When TaIr5 in C2/m is calculated with GGA-PBEsol, the volume is 14.5 Å³/atom.

When La$_2$SeSAt$_2$ in Cm, #8 is calculated with SCAN+rVV10, the volume is 37.5 Å³/atom.

We ran r2SCAN meta-GGA on CdZn4S3Te2 in R3m and found that its volume is 24.2 Å³/atom.

When MgMn$_3$Se$_3$Te in P3m1, #156 is calculated with MACE-MPA-0 (machine-learned potential) (remark: not the ground state), the volume is 28.1 Å³/atom.

We ran PET-OMAD-S (machine-learned potential) on Li$_2$PdH$_6$ in Fm$\bar{3}$m, #225 and found that its volume is 7.9 Å³/atom.

We ran GFN1-xTB (tight binding) on Ge$_5$Si$_3$ in Cm, #8 and found that its volume is 23.4 Å³/atom.

When B$_3$PAsSb in Cm, #8 is calculated with PET-OMAD-S (machine-learned potential), the volume is 14.1 Å³/atom.

When InSnBi in F$\bar{4}$3m, #216 is calculated with DFT-LDA, the volume is 30.5 Å³/atom.

We ran PET-OMAD-S (machine-learned potential) on Sc2RuP in Amm2 (remark: doubtful: it relaxed to a cell whose proportions differ from the given one's by over 8%) and found that its volume is 16.8 Å³/atom.

We ran r2SCAN+SOC on NbV$_2$C$_2$ in R$\bar{3}$m, #166 and found that its volume is 11.1 Å³/atom.

We ran GGA-PBEsol on Ba$_2$Br$_5$ in Ibam, #72 ((001) plane strained biaxially by -0.75%) and found that its volume is 30.9 Å³/atom.

We ran BEEF-vdW on Ba$_2$Ag$_5$AsSe$_5$S in Cm, #8 and found that its volume is 26.2 Å³/atom.